According to DD-PBE0 on HSE06 geometries, Ir on Ga's site in wurtzite GaN in P63mc (charge -1, spin 3/2, about C3v symmetry, nucleus: Ga with 4 N at 1.90 to 1.97 Å, 3.15 Å from the atom with the most spin, mean of 3 alike) has an e²qQ/h for ⁶⁹Ga of -12.5 MHz and an atomic spin population (Voronoi partitioning) of 0.011 electrons.
According to HSE, an In–Zn defect pair (InGa–ZnGa) in monoclinic gallium oxide (charge 0, spin 1/2, on the Ga site with 4 O at a mean 1.84 Å and the Ga site with 6 O at a mean 2.00 Å, about Cs symmetry, nucleus: Ga with 4 O at 1.83 to 1.87 Å, 4.44 Å from the atom with the most spin, mean of 2 alike) (remark: the sign means little, as η is near 1) has an e²qQ/h for ⁶⁹Ga of -15.1 MHz and an EFG asymmetry (Vxx − Vyy)/Vzz of 0.93.